NaLiPdS2 [Imm2, no. 44]
functional: r2SCAN meta-GGA
DOS effective mass of electrons m_de: 1.15 m₀
minimum directional electron effective mass: 0.27 m₀
heaviest principal electron mass: 2.15 m₀
CB to CB+1 separation ΔE at the CBM k-point: 3.04 eV
DOS effective mass m_d* for holes: 1.47 m₀
effective hole mass m_h* along the direction of smallest mass: 0.72 m₀